Relaxed structures from a DFT study of a Si dangling bond (backed by one Ge, one O and one Si) near the interface of HfO2/SiO2 on Si0.5Ge0.5(001) strained to Si

They can include metastable forms and reference structures, such as a clean host or a free molecule. Learned potentials proposed many of the starting structures, and made any amorphous part.

A reaction's end (ClGe40H4Hf33O130Si82, net moment 1 μB), relaxed in r2SCAN:
290
Lattice="10.8885 0 0 0 10.8885 0 1.0953 -0.3708 38.3968" pbc="T T T"
O 8.291 8.104 0.035
Si 4.014 3.84 0.146
Si 9.441 9.251 0.124
Si 1.575 1.718 0.25
Si 1.949 7.032 0.224
Si 4.014 9.415 0.205
Si 7.192 6.946 0.326
Si 7.464 1.786 0.408
Si 9.097 3.594 0.415
Si 0.181 8.085 1.417
Si 2.81 0.069 1.471
Si 5.625 2.727 1.521
Ge 5.579 8.202 1.507
Si 8.455 0.022 1.55
Si 3.005 5.467 1.557
Ge 0.05 2.772 1.654
Si 8.286 5.387 1.657
Si 4.231 1.357 2.884
Si 9.739 6.767 2.91
Ge 1.519 9.493 2.861
Ge 6.993 9.578 2.918
Ge 6.908 4.066 3.042
Ge 1.53 4.174 2.952
Ge 4.297 6.817 3.006
Ge 9.729 1.295 3.087
Si 5.56 0 4.315
Si 2.892 2.721 4.276
Si 8.361 8.146 4.266
Si 2.9 8.199 4.329
Si 8.334 2.71 4.394
Si 0.146 5.466 4.378
Ge 0.234 10.813 4.428
Ge 5.612 5.459 4.472
Ge 6.953 1.332 5.732
Ge 1.545 6.82 5.725
Si 4.25 9.528 5.744
Ge 1.592 1.387 5.774
Ge 4.166 4.063 5.771
Si 9.7 4.074 5.76
Ge 7.045 6.852 5.795
Ge 9.649 9.477 5.763
Si 8.327 -0.001 7.143
Si 2.93 -0.004 7.157
Ge 5.59 2.707 7.157
Si 11.035 2.708 7.154
Si 8.374 5.425 7.162
Si 2.874 5.476 7.159
Ge 11.049 8.134 7.179
Si 5.596 8.176 7.157
Si 9.673 1.341 8.532
Ge 1.535 4.084 8.537
Si 4.247 6.797 8.536
Ge 4.243 1.349 8.605
Ge 6.979 4.086 8.56
Ge 9.673 6.781 8.614
Ge 1.544 9.538 8.558
Ge 6.997 9.52 8.558
Si 10.981 -0.042 9.92
Si 8.316 2.671 9.935
Si 5.571 5.432 9.931
Si 2.926 8.162 9.927
Ge 5.65 -0.008 10.018
Si 2.92 2.779 9.96
Ge 11.059 5.411 10.016
Si 8.341 8.181 9.999
Ge 1.524 1.332 11.199
Ge 6.92 6.8 11.329
Ge 9.604 4.041 11.364
Si 4.287 4.098 11.386
Ge 1.574 6.841 11.361
Ge 4.26 9.49 11.397
Si 9.673 9.527 11.411
Ge 7.013 1.363 11.472
Si 2.895 0.069 12.637
Ge 11.005 2.585 12.66
Si 2.971 5.506 12.732
Si 8.26 5.458 12.731
Si 5.598 2.733 12.836
Si 11.063 8.181 12.757
Si 8.311 -0.084 12.888
Ge 5.625 8.121 12.899
Ge 1.559 4.019 13.906
Ge 1.612 9.578 14.045
Si 4.228 1.308 14.133
Si 9.642 6.822 14.054
Ge 9.714 1.252 14.248
Ge 6.971 4.107 14.242
Ge 7.017 9.478 14.461
Ge 4.058 6.725 14.575
Si 10.847 5.181 15.135
Si 2.616 2.504 15.352
Si 0.524 0.17 15.509
Si 8.687 2.98 15.46
H 3.315 5.699 15.521
Si 5.06 10.442 15.493
Si 5.931 5.745 15.644
Si 3.272 8.813 15.565
Si 8.308 7.826 15.757
O 1.538 1.395 15.886
O 9.823 4.117 15.883
O 7.152 6.728 16.074
Cl 1.088 6.331 16.426
O 3.049 3.301 16.701
O 8.117 2.282 16.812
H 5.319 0.051 16.875
O 11.184 10.289 16.94
O 5.27 5.339 17.068
O 2.535 8.813 17.06
O 8.993 8.072 17.235
Si 1.279 9.417 17.915
Si 2.588 3.388 18.254
Si 7.872 2.697 18.358
O 6.452 3.468 18.402
O 1.059 3.963 18.388
O 9.993 5.91 18.419
Si 5.335 4.626 18.498
Si 9.81 7.515 18.54
O 11.237 8.282 18.606
O 9.243 3.451 18.821
O 2.697 1.914 18.889
O 3.809 4.244 18.927
Si 10.51 4.479 18.999
O 1.934 10.298 19.096
O 7.56 1.4 19.24
O 5.939 5.589 19.651
Si 2.08 0.814 19.882
O 9.001 7.799 19.953
O 0.587 1.358 20.25
O 6.709 10.047 20.314
Si 7.58 0.519 20.58
O 10.764 4.684 20.572
O 9.172 0.243 20.817
O 2.962 0.63 21.216
Si 6.405 5.184 21.152
Si 10.422 1.051 21.412
O 7.849 4.521 21.407
Si 9.207 8.007 21.553
Hf 6.02 8.791 21.645
O 5.299 4.149 21.777
O 7.091 1.218 21.947
O 6.407 6.657 21.855
O 10.38 8.957 21.938
O 3.275 5.761 21.996
Hf 9.734 4.468 22.173
O 4.166 8.234 22.212
O 10.043 2.419 22.271
O 9.33 6.582 22.384
O 7.874 8.576 22.4
O 2.854 3.156 22.515
Si 3.904 4.369 22.531
O 1.568 7.699 22.482
O 11.101 0.292 22.674
Si 3.032 7.189 22.701
O 5.419 10.278 22.897
Hf 3.158 1.045 23.134
O 11.312 4.831 23.483
Hf 0.716 9.237 23.459
O 2.611 9.958 23.617
Hf 7.608 6.646 23.668
Hf 6.596 0.86 23.845
O 4.92 1.965 23.906
O 1.607 1.823 24.09
O 6.492 5.014 24.145
O 3.86 4.607 24.188
Hf 10.454 1.543 24.304
O 8.423 1.982 24.335
O 8.88 4.874 24.282
O 3.368 7.212 24.376
O 5.903 7.624 24.371
Hf 4.462 9.2 24.45
Hf 1.863 3.838 24.509
O 11.487 7.829 24.994
Hf 10.453 6.036 25.073
O 8.76 7.46 25.119
O 10.649 10.595 25.06
O 6.241 10.159 25.208
Hf 7.521 3.61 25.338
Hf 5.063 5.931 25.311
O 3.734 0.347 25.383
O 11.009 3.089 25.591
O 1.402 5.485 25.808
O 6.595 1.677 25.868
Hf 4.562 2.206 26.048
O 2.736 3.016 26.233
O 5.609 4.018 26.257
Hf 2.182 7.323 26.338
O 3.738 8.782 26.355
O 6.724 6.274 26.646
O 3.785 6.03 26.835
O 8.619 9.769 26.848
O 9.806 5.993 26.942
Hf 6.836 -0.243 27.074
Hf 8.317 7.589 27.112
Hf 10.539 10.416 27.114
O 1.469 0.776 27.166
O 8.016 3.757 27.229
O 1.301 9.121 27.194
Hf 3.037 10.48 27.228
O 9.937 1.45 27.346
Hf 0.956 2.716 27.484
O 4.709 0.892 27.676
O 6.509 8.817 27.873
Hf 6.527 4.915 28.213
O 9.991 7.947 28.346
O 1.971 6.909 28.399
O 7.283 1.131 28.51
O 10.405 3.91 28.527
O 2.254 3.795 28.644
Hf 8.893 2.491 28.696
O 4.921 3.666 28.771
Hf 3.398 5.471 28.815
O 8.038 6.172 28.874
Hf 9.969 5.85 29.077
O 5.244 6.385 29.17
O 2.785 9.726 29.19
O 10.636 10.334 29.195
Hf 0.851 8.51 29.301
Hf 5.615 1.879 29.522
O 0.941 1.864 29.662
O 7.314 3.465 29.721
Hf 5.782 8.325 29.704
O 5.43 10.483 29.979
O 3.745 1.505 30.213
O 11.086 6.931 30.435
Hf 2.373 2.965 30.517
O 9.294 1.879 30.592
O 2.929 5.109 30.702
O 7.398 8.196 30.681
Hf 3.628 10.362 30.838
Hf 10.915 0.488 30.904
O 9.547 4.666 31.052
O 4.417 8.465 31.202
O 0.927 9.357 31.209
O 5.861 2.505 31.555
Hf 7.941 3.238 31.711
O 1.961 0.853 31.914
O 1.065 3.686 31.962
Si 10.586 4.498 32.269
Si 7.721 8.396 32.25
O 3.508 3.371 32.39
O 7.084 4.923 32.386
O 9.18 7.834 32.521
Hf 11.173 7.862 32.459
O 9.89 0.087 32.591
O 2.401 7.208 32.574
O 7.47 9.944 32.617
Si 4.841 2.595 32.829
Hf 2.521 5.179 32.771
O 7.811 1.697 32.94
O 11.242 5.806 32.941
O 3.224 9.831 33.011
O 6.508 7.584 33.066
Si 8.415 0.237 33.229
O 4.274 1.109 33.197
Si 2.76 0.468 33.302
O 4.732 5.936 33.251
Hf 4.065 7.944 33.269
O 9.766 3.57 33.36
Si 6.381 5.931 33.4
O 5.446 3.315 34.163
O 11.202 8.715 34.25
O 1.929 0.766 34.616
O 2.446 5.184 34.732
O 7.19 5.83 34.814
O 8.265 0.052 34.852
Si 9.984 3.42 35.023
O 3.425 7.602 35.128
O 11.509 2.866 35.369
O 3.487 2.531 35.635
O 8.785 2.499 35.559
O 9.651 4.904 35.554
O 9.264 7.455 35.556
Si 1.958 1.943 35.741
Si 5.114 2.788 35.687
Si 2.448 6.439 35.749
Si 10.762 8.127 35.679
O 6.193 1.554 35.818
Si 8.497 6.042 35.767
Si 7.806 1.23 35.857
O 11.83 6.967 36.04
O 5.447 3.782 36.939
O 10.818 9.203 36.927
O 1.866 1.237 37.197
O 2.869 5.862 37.212
O 7.891 5.941 37.27
O 8.137 0.763 37.358
H 5.716 9.592 37.359
H 10.67 3.64 37.479
O 3.987 7.926 38.187
O 3.922 2.356 38.384

A reaction's end (ClGe40H4Hf33O130Si82, net moment 1 μB), relaxed in r2SCAN:
290
Lattice="10.8885 0 0 0 10.8885 0 1.0953 -0.3708 38.3968" pbc="T T T"
O 2.834 2.705 0.033
Si 4.019 3.822 0.14
O 8.299 8.084 0.073
Si 9.448 9.231 0.107
Si 1.576 1.696 0.248
Si 1.954 7.006 0.2
Si 4.024 9.397 0.198
Si 7.197 6.921 0.318
Si 7.469 1.764 0.392
Si 9.107 3.575 0.409
Si 0.191 8.063 1.411
Si 2.819 0.047 1.474
Si 8.461 0.002 1.545
Si 5.635 2.707 1.522
Ge 5.588 8.183 1.508
Si 3.006 5.446 1.556
Ge 0.053 2.752 1.661
Si 8.293 5.363 1.66
Si 4.242 1.336 2.881
Si 9.749 6.745 2.904
Ge 1.526 9.467 2.855
Ge 7.002 9.558 2.913
Ge 6.914 4.043 3.042
Ge 1.537 4.151 2.951
Ge 4.299 6.799 2.997
Ge 9.731 1.273 3.084
Si 5.569 -0.023 4.318
Si 2.9 2.696 4.281
Si 8.369 8.122 4.268
Si 2.906 8.178 4.34
Si 8.341 2.689 4.406
Si 0.151 5.44 4.381
Ge 0.241 10.79 4.429
Ge 5.614 5.441 4.474
Ge 6.963 1.303 5.734
Ge 1.556 6.788 5.726
Si 4.262 9.507 5.748
Ge 1.599 1.36 5.777
Ge 4.174 4.042 5.769
Si 9.71 4.051 5.767
Ge 7.052 6.827 5.796
Ge 9.661 9.45 5.759
Si 2.94 -0.029 7.17
Si 8.338 -0.031 7.155
Ge 5.603 2.688 7.161
Si 11.046 2.683 7.165
Si 2.885 5.45 7.179
Si 8.38 5.401 7.174
Ge 11.06 8.106 7.186
Si 5.604 8.15 7.168
Si 9.685 1.312 8.537
Ge 4.257 1.335 8.605
Ge 1.543 4.058 8.552
Ge 6.985 4.062 8.57
Si 4.263 6.768 8.552
Ge 9.686 6.755 8.619
Ge 1.56 9.499 8.563
Ge 7.008 9.489 8.565
Si 10.993 -0.081 9.923
Si 8.326 2.644 9.943
Ge 5.663 -0.021 10.023
Si 2.941 2.762 9.985
Si 5.585 5.404 9.963
Ge 11.071 5.39 10.043
Si 2.938 8.126 9.952
Si 8.348 8.144 10.022
Ge 1.55 1.286 11.182
Ge 9.605 4.015 11.372
Si 4.302 4.078 11.431
Ge 1.59 6.805 11.399
Ge 6.955 6.75 11.362
Ge 4.292 9.463 11.388
Si 9.685 9.492 11.417
Ge 7.025 1.346 11.478
Si 2.912 0.031 12.646
Ge 11.029 2.545 12.636
Si 8.268 5.395 12.807
Si 2.981 5.477 12.807
Si 11.056 8.136 12.781
Si 8.329 -0.103 12.885
Si 5.625 2.709 12.873
Ge 5.661 8.117 12.897
Ge 1.556 3.965 13.9
Ge 1.612 9.543 14.033
Si 4.242 1.274 14.137
Si 9.661 6.772 14.107
Ge 9.742 1.23 14.215
Ge 6.957 4.065 14.344
Ge 4.196 6.856 14.379
Ge 7.034 9.471 14.443
Si 10.9 5.133 15.182
Si 2.621 2.466 15.353
Si 0.527 0.131 15.504
Si 8.728 2.908 15.506
Si 5.083 10.423 15.502
Si 3.281 8.795 15.555
Si 5.823 5.741 15.677
Si 8.268 7.786 15.752
O 1.548 1.347 15.857
O 9.864 4.059 15.888
O 7.064 6.732 16.035
Cl 1.345 6.178 16.371
O 3.029 3.278 16.684
O 8.264 2.098 16.833
H 5.354 0.026 16.88
O 11.19 10.242 16.914
O 2.551 8.793 17.033
O 5.09 5.446 17.083
O 8.981 8.046 17.192
O 6.434 3.461 17.92
Si 1.288 9.377 17.909
Si 7.828 2.699 18.295
Si 2.56 3.329 18.252
O 10.038 5.879 18.267
O 1.035 3.912 18.374
Si 5.32 4.543 18.412
Si 9.816 7.466 18.488
O 11.252 8.211 18.524
O 2.639 1.837 18.831
O 9.171 3.499 18.755
O 3.821 4.133 18.908
Si 10.48 4.467 18.963
O 1.903 10.254 19.097
O 7.371 1.605 19.352
O 6.072 5.277 19.613
H 5.488 7.906 19.597
Si 2.021 0.783 19.885
O 9.011 7.73 19.878
O 11.409 1.327 20.206
O 6.598 10.207 20.386
O 10.701 4.717 20.521
Si 7.481 0.635 20.65
O 9.084 0.338 20.758
O 2.876 0.644 21.221
Si 6.396 5.029 21.177
Hf 5.908 8.573 21.24
Si 10.361 1.068 21.393
O 7.84 4.403 21.479
Si 9.159 7.981 21.49
O 5.246 4.054 21.795
O 6.332 6.527 21.804
O 10.314 8.947 21.889
O 7.069 1.324 22.035
O 3.342 5.821 21.973
Hf 9.731 4.479 22.183
O 7.75 8.487 22.195
O 10.046 2.443 22.257
O 9.301 6.572 22.341
O 4.214 8.329 22.303
O 1.605 7.773 22.401
O 2.804 3.194 22.526
Si 3.873 4.391 22.548
O 10.998 0.281 22.654
Si 3.049 7.236 22.694
O 5.004 -0.218 22.99
Hf 3.219 1.028 23.141
Hf 0.671 9.247 23.424
O 11.309 4.856 23.474
Hf 7.553 6.683 23.61
O 2.516 9.999 23.692
Hf 6.457 0.935 23.874
O 4.872 2.172 24.038
O 1.579 1.812 24.095
O 6.469 5.043 24.134
O 3.804 4.671 24.19
Hf 10.432 1.55 24.29
O 8.862 4.889 24.259
O 8.407 2.034 24.369
O 3.335 7.235 24.361
O 5.887 7.627 24.385
Hf 4.474 9.25 24.385
Hf 1.843 3.819 24.498
O 11.456 7.828 24.942
Hf 10.427 6.037 25.059
O 8.723 7.462 25.089
O 6.283 10.145 25.124
O 10.608 10.599 25.053
Hf 7.511 3.637 25.317
Hf 5.043 5.961 25.301
O 3.743 0.413 25.431
O 10.976 3.115 25.588
O 1.369 5.504 25.811
O 6.564 1.672 25.917
Hf 4.538 2.265 26.138
O 2.694 3.05 26.254
O 5.604 4.067 26.26
Hf 2.158 7.345 26.288
O 3.71 8.809 26.302
O 6.697 6.291 26.664
O 3.759 6.058 26.829
O 9.756 5.995 26.929
O 8.593 9.762 26.851
Hf 6.807 -0.233 27.027
Hf 8.284 7.59 27.082
Hf 10.513 10.424 27.089
O 1.441 0.785 27.173
O 7.989 3.751 27.23
O 1.263 9.119 27.173
Hf 3.02 10.485 27.193
O 9.917 1.456 27.341
Hf 0.919 2.726 27.459
O 4.707 0.845 27.72
O 6.457 8.832 27.861
Hf 6.488 4.898 28.193
O 9.961 7.934 28.345
O 1.933 6.914 28.383
O 7.278 1.086 28.52
O 10.371 3.907 28.532
Hf 8.856 2.484 28.677
O 4.896 3.581 28.704
O 2.212 3.805 28.652
Hf 3.342 5.49 28.783
O 8.004 6.152 28.881
Hf 9.93 5.852 29.055
O 5.203 6.361 29.169
O 2.769 9.7 29.166
O 10.612 10.33 29.19
Hf 11.713 8.508 29.274
Hf 5.598 1.822 29.515
O 0.924 1.86 29.682
O 7.273 3.438 29.723
Hf 5.753 8.312 29.681
O 5.399 10.46 30.02
O 3.721 1.481 30.234
O 11.058 6.931 30.436
Hf 2.366 2.959 30.503
O 9.266 1.869 30.591
O 2.934 5.107 30.699
O 7.367 8.193 30.672
Hf 3.578 10.334 30.823
Hf 10.89 0.485 30.886
O 9.516 4.647 31.071
O 4.384 8.433 31.197
O 0.934 9.351 31.195
O 5.844 2.478 31.567
Hf 7.916 3.219 31.688
O 1.94 0.836 31.936
O 1.057 3.689 31.952
Si 7.7 8.398 32.235
Si 10.571 4.487 32.268
O 3.492 3.363 32.399
O 7.077 4.906 32.398
Hf 11.154 7.851 32.42
O 9.161 7.844 32.52
O 9.879 0.072 32.592
O 2.38 7.199 32.579
O 7.447 9.944 32.617
Hf 2.502 5.171 32.743
Si 4.823 2.583 32.83
O 11.22 5.799 32.941
O 7.809 1.699 32.966
O 3.224 9.82 33.025
O 6.499 7.578 33.066
Si 8.405 0.23 33.22
Hf 4.056 7.934 33.24
Si 2.749 0.454 33.307
O 4.254 1.114 33.252
O 4.725 5.926 33.257
O 9.785 3.549 33.381
Si 6.372 5.926 33.392
O 5.432 3.308 34.17
O 11.202 8.688 34.243
O 1.925 0.746 34.636
O 2.432 5.165 34.724
O 7.183 5.826 34.818
O 8.262 0.035 34.852
Si 9.989 3.404 35.026
O 3.426 7.592 35.131
O 11.508 2.853 35.41
O 8.799 2.483 35.594
O 9.647 4.882 35.58
O 9.266 7.437 35.58
Si 1.956 1.925 35.745
O 3.484 2.516 35.682
Si 5.109 2.773 35.68
Si 2.451 6.424 35.723
Si 10.77 8.102 35.662
Si 7.807 1.216 35.845
O 6.195 1.549 35.838
Si 8.494 6.025 35.756
O 11.838 6.956 36.068
O 5.444 3.765 36.949
O 10.814 9.184 36.925
O 1.865 1.217 37.214
O 2.879 5.84 37.199
O 7.888 5.925 37.274
O 8.129 0.737 37.358
H 5.726 9.578 37.357
H 10.701 3.646 37.493
O 3.999 7.904 38.204

A reaction's end (ClGe40H4Hf33O130Si82, net moment 1 μB), relaxed in r2SCAN:
290
Lattice="10.8885 0 0 0 10.8885 0 1.0953 -0.3708 38.3968" pbc="T T T"
O 2.827 2.759 0.001
O 8.29 8.136 0.044
Si 9.446 9.277 0.134
Si 4.019 3.867 0.159
Si 1.954 7.058 0.24
Si 4.016 9.444 0.224
Si 1.579 1.746 0.267
Si 7.197 6.973 0.339
Si 7.47 1.813 0.424
Si 9.101 3.624 0.431
Si 0.184 8.112 1.433
Si 2.814 0.1 1.491
Si 5.629 2.755 1.536
Ge 5.583 8.231 1.523
Si 8.462 0.05 1.566
Si 3.011 5.496 1.575
Ge 0.055 2.803 1.671
Si 8.29 5.418 1.674
Si 4.233 1.391 2.905
Si 9.74 6.8 2.932
Ge 1.518 9.526 2.879
Ge 6.995 9.61 2.936
Ge 1.531 4.206 2.973
Ge 4.298 6.851 3.026
Ge 9.73 1.328 3.105
Ge 6.908 4.099 3.057
Si 5.562 0.035 4.337
Si 2.894 2.755 4.3
Si 2.9 8.236 4.35
Si 8.363 8.18 4.29
Ge 0.235 -0.04 4.448
Si 8.334 2.745 4.412
Si 0.147 5.501 4.402
Ge 5.614 5.494 4.492
Ge 1.591 1.423 5.799
Ge 6.954 1.37 5.754
Ge 4.167 4.102 5.794
Si 9.695 4.11 5.783
Ge 1.546 6.861 5.751
Ge 7.044 6.887 5.82
Ge 9.651 9.514 5.786
Si 4.248 9.568 5.768
Si 2.93 0.037 7.188
Si 8.327 0.038 7.165
Si 11.032 2.747 7.176
Ge 5.593 2.75 7.181
Si 2.876 5.518 7.183
Si 8.372 5.463 7.193
Si 5.591 8.213 7.18
Ge 11.052 8.178 7.209
Ge 4.24 1.403 8.631
Si 9.67 1.381 8.557
Ge 1.526 4.133 8.557
Ge 6.971 4.131 8.599
Si 4.244 6.838 8.569
Ge 9.676 6.821 8.64
Ge 1.546 9.58 8.598
Ge 6.993 9.558 8.575
Ge 5.646 0.038 10.027
Si 10.978 0.008 9.955
Si 8.323 2.718 9.963
Si 2.913 2.839 9.982
Si 5.562 5.48 9.979
Si 2.923 8.194 9.971
Si 8.332 8.215 10.018
Ge 11.064 5.459 10.051
Ge 1.519 1.401 11.226
Ge 9.61 4.089 11.399
Si 4.252 4.161 11.437
Ge 6.945 6.828 11.373
Ge 1.571 6.876 11.426
Ge 4.275 9.531 11.412
Si 9.665 9.556 11.426
Ge 7.01 1.407 11.479
Si 2.886 0.109 12.63
Ge 11.028 2.672 12.712
Si 5.581 2.778 12.826
Si 8.282 5.487 12.793
Si 2.951 5.559 12.849
Si 11.031 8.208 12.797
Si 8.316 -0.04 12.885
Ge 5.656 8.187 12.908
Ge 1.514 4.124 14.048
Ge 1.573 9.645 14.037
Si 4.217 1.353 14.113
Si 9.659 6.84 14.149
Ge 9.706 1.302 14.228
Ge 6.92 4.141 14.255
Ge 4.191 6.939 14.412
Ge 7.029 9.545 14.464
Si 2.613 2.52 15.354
Si 10.795 5.221 15.367
Si 0.489 0.226 15.519
Si 8.602 2.953 15.451
Si 3.274 8.918 15.513
Si 5.075 10.518 15.476
Si 5.834 5.762 15.641
Si 8.237 7.834 15.764
O 1.534 1.423 15.904
O 9.7 4.091 15.901
O 7.023 6.789 16.073
O 3.096 3.271 16.73
H 2.871 5.212 16.718
O 8.089 2.194 16.8
H 5.303 0.121 16.865
O 2.542 9.028 17.002
O 11.122 10.364 16.96
O 5.215 5.26 17.057
Cl 2.404 6.293 17.247
O 8.941 8.008 17.247
Si 1.246 9.467 17.882
Si 7.893 2.65 18.339
Si 2.628 3.266 18.293
O 10.134 5.847 18.283
O 6.5 3.46 18.383
O 1.09 3.814 18.409
O 11.273 8.213 18.434
Si 5.347 4.569 18.5
Si 9.854 7.438 18.473
O 9.267 3.409 18.784
O 2.74 1.771 18.862
O 3.86 4.095 18.98
Si 10.551 4.415 18.957
O 1.828 10.23 19.176
O 7.56 1.381 19.251
O 5.936 5.556 19.641
Si 2.083 0.751 19.918
O 9.107 7.685 19.926
O 0.63 1.388 20.294
O 6.742 10.016 20.313
O 10.757 4.68 20.529
Si 7.61 0.49 20.582
O 9.21 0.233 20.789
Si 6.42 5.161 21.143
O 2.981 0.576 21.238
Si 10.439 1.045 21.421
O 7.872 4.514 21.399
Si 9.265 7.96 21.525
Hf 6.048 8.768 21.648
O 5.327 4.124 21.784
O 6.42 6.634 21.844
O 10.422 8.934 21.902
O 7.134 1.177 21.959
O 3.305 5.738 21.999
Hf 9.763 4.454 22.155
O 4.187 8.217 22.209
O 10.051 2.407 22.28
O 9.38 6.557 22.393
O 7.92 8.532 22.354
O 2.883 3.131 22.518
Si 3.931 4.345 22.537
O 1.591 7.672 22.487
O 11.095 0.271 22.685
Si 3.058 7.167 22.7
O 5.452 10.253 22.902
Hf 3.18 1.026 23.153
O 11.337 4.808 23.473
Hf 0.733 9.217 23.452
O 2.626 9.935 23.626
Hf 7.636 6.622 23.651
Hf 6.62 0.84 23.855
O 4.948 1.95 23.908
O 1.62 1.807 24.088
O 6.514 5.001 24.148
O 3.883 4.586 24.192
Hf 10.469 1.527 24.316
O 8.441 1.963 24.346
O 8.903 4.852 24.274
O 3.396 7.193 24.376
O 5.931 7.61 24.355
Hf 4.484 9.179 24.447
Hf 1.882 3.822 24.511
O 11.504 7.815 24.99
Hf 10.472 6.019 25.064
O 8.774 7.441 25.109
O 10.669 10.578 25.068
O 6.254 10.145 25.219
Hf 7.542 3.596 25.341
Hf 5.086 5.92 25.311
O 3.748 0.342 25.377
O 11.03 3.078 25.596
O 1.422 5.473 25.8
O 6.615 1.664 25.877
Hf 4.583 2.197 26.052
O 2.754 3.003 26.237
O 5.63 4.009 26.259
Hf 2.199 7.311 26.338
O 3.756 8.77 26.352
O 6.738 6.27 26.65
O 3.804 6.02 26.836
O 8.634 9.759 26.848
O 9.826 5.987 26.936
Hf 6.853 -0.25 27.084
Hf 8.337 7.579 27.107
Hf 10.555 10.403 27.121
O 1.486 0.766 27.172
O 8.036 3.752 27.232
O 1.32 9.111 27.194
Hf 3.054 10.469 27.225
O 9.954 1.44 27.351
Hf 0.976 2.706 27.491
O 4.725 0.882 27.677
O 6.524 8.811 27.881
Hf 6.547 4.909 28.217
O 10.014 7.943 28.339
O 1.986 6.898 28.398
O 7.3 1.126 28.519
O 10.424 3.905 28.529
O 2.274 3.788 28.649
Hf 8.912 2.485 28.701
O 4.94 3.661 28.775
Hf 3.418 5.464 28.819
O 8.061 6.169 28.872
Hf 9.991 5.848 29.076
O 5.264 6.38 29.175
O 2.806 9.718 29.188
O 10.654 10.327 29.203
Hf 0.873 8.505 29.304
Hf 5.632 1.874 29.532
O 0.959 1.86 29.668
O 7.334 3.463 29.726
Hf 5.798 8.322 29.712
O 5.444 10.483 29.988
O 3.761 1.504 30.22
O 11.102 6.933 30.438
Hf 2.389 2.965 30.527
O 9.313 1.877 30.596
O 2.943 5.109 30.706
O 7.414 8.2 30.688
Hf 3.639 10.36 30.842
Hf 10.932 0.485 30.911
O 9.566 4.667 31.055
O 4.432 8.465 31.208
O 0.954 9.357 31.212
O 5.878 2.508 31.562
Hf 7.96 3.242 31.717
O 1.978 0.857 31.923
O 1.082 3.688 31.971
Si 10.604 4.503 32.274
Si 7.74 8.399 32.258
O 3.526 3.376 32.397
O 7.102 4.926 32.394
O 9.2 7.836 32.524
Hf 11.192 7.867 32.467
O 9.909 0.088 32.599
O 2.42 7.211 32.582
O 7.49 9.946 32.63
Si 4.86 2.601 32.839
Hf 2.54 5.183 32.782
O 7.832 1.7 32.943
O 11.261 5.811 32.944
O 3.243 9.837 33.018
O 6.526 7.586 33.072
Si 8.434 0.242 33.24
O 4.292 1.116 33.209
Si 2.779 0.474 33.312
O 4.749 5.94 33.26
Hf 4.083 7.95 33.278
O 9.781 3.58 33.368
Si 6.399 5.934 33.409
O 5.461 3.325 34.172
O 11.216 8.723 34.256
O 1.948 0.775 34.626
O 2.462 5.197 34.743
O 7.206 5.837 34.824
O 8.28 0.065 34.864
Si 9.999 3.432 35.032
O 3.442 7.613 35.136
O 11.523 2.877 35.376
O 3.501 2.543 35.644
O 8.798 2.513 35.564
O 9.665 4.916 35.564
O 9.278 7.467 35.563
Si 5.128 2.801 35.698
Si 10.775 8.14 35.688
O 6.207 1.569 35.829
Si 1.972 1.954 35.751
Si 8.512 6.055 35.779
Si 2.463 6.452 35.761
Si 7.82 1.244 35.869
O 11.844 6.981 36.047
O 5.457 3.798 36.95
O 10.83 9.218 36.935
O 1.877 1.256 37.21
O 2.883 5.884 37.227
O 7.905 5.96 37.282
O 8.151 0.785 37.371
H 5.715 9.623 37.377
H 10.673 3.667 37.494
O 3.988 7.957 38.203
